{"formula": "MnFeNi2", "sg": "Pmmm", "case": "+0.75% biaxial strain in the (010) plane", "xc": "MACE-MPA-0 (machine-learned potential)", "volume per atom [Å³/atom]": 11.7}
{"formula": "monoclinic AlBN2", "sg": "Pm", "case": "+2.4% biaxial strain in the (001) plane", "xc": "DFT (LDA)", "volume per atom [Å³/atom]": 9.3}
{"formula": "tetragonal cobalt zirconium phosphide CoZrP2", "sg": "P4/nmm", "xc": "DFT-r2SCAN", "volume per atom [Å³/atom]": 14.3}
{"formula": "tetragonal Fe6AlPN2", "sg": "I-42m", "xc": "DFT-PBE", "electronic density of states near the Fermi level (within about 0.2 eV) [states/eV per atom]": 0.648, "spin polarization ratio near the Fermi energy [%]": 12.38, "highest spin magnetic moment among all atomic sites [μ_B]": 1.711}
{"formula": "trigonal indium aluminum nitride InAlN2", "sg": "P3m1", "xc": "PBEsol+D3(BJ)", "calculated band-gap energy [eV]": 0.76, "expt.": "Al0.5In0.5N (alloy, wurtzite, P63mc): optical gap = 2.56 eV (film, sputtered on sapphire, degenerate n-type 10^20-10^21 cm-3, Burstein-Moss shifted)"}
{"formula": "Sc3InN4", "sg": "P4/mmm", "xc": "PET-MAD-S 1.6 (machine-learned potential)", "wavenumber of the lowest-lying optical phonon at the Brillouin zone centre (negative if imaginary) [cm-1]": 129.8}
{"formula": "ZrO2", "sg": "P42/nmc", "case": "+1% uniaxial strain along [001]", "xc": "DFT-PBE", "average lateral strain [%]": -0.092}
{"formula": "rhombohedral indium aluminum oxide InAlO3", "sg": "R3c", "xc": "DFT-r2SCAN", "Debye temperature (elastic) [K]": 638.7}